Simulation summary

Pd-Au-Al compound PdAuAl4 (R-3m, No. 166), (11-20)-oriented surface, film thickness 8.5 Å; GGA-PBE; mean distance to the nearest neighbour 2.541 Å; distance between the film's outermost nuclei 6.256 Å; shortest distance between two atoms 2.519 Å
HfGe2 (Cmcm), (001) surface, 5.6 Å film; GGA-PBEsol; mean distance to the nearest neighbour 2.643 Å; distance between the film's outermost nuclei 3.946 Å; shortest distance between two atoms 2.525 Å
zinc-blende AlP (F-43m), (110) surface, 7.7 Å film; GGA-PBEsol; mean distance to the nearest neighbour 2.333 Å; distance between the film's outermost nuclei 6.199 Å; shortest distance between two atoms 2.325 Å
lanthanum copper germanide (LaCu2Ge2) (I4/mmm, No. 139), (100)-oriented surface, film thickness 4.2 Å; GGA-PBE; mean distance to the nearest neighbour 2.570 Å; distance between the film's outermost nuclei 2.353 Å; shortest distance between two atoms 2.444 Å
Nb2Cr2CN (010) surface (P2_1/m, No. 11), film thickness 4.6 Å; GGA-PBEsol (remark: doubtful); mean distance to the nearest neighbour 2.000 Å; distance between the film's outermost nuclei 3.215 Å; shortest distance between two atoms 1.920 Å
In3Ga2PAs4 (100) surface (Imm2, No. 44), film thickness 4.2 Å; GGA-PBE; mean distance to the nearest neighbour 2.501 Å; distance between the film's outermost nuclei 3.087 Å; shortest distance between two atoms 2.311 Å
nickel silicide (NiSi) (Pmmn, No. 59), (010)-oriented surface, film thickness 11.4 Å; GGA-PBE; mean distance to the nearest neighbour 2.329 Å; distance between the film's outermost nuclei 9.870 Å; shortest distance between two atoms 2.280 Å
SnP, (100) film, about 12 Å thick, with In for the outermost Sn; GGA-PBEsol; mean distance to the nearest neighbour 2.600 Å; height between the outermost atoms 9.622 Å; distance from a replaced site to the nearest atom of the rest of the film 2.663 Å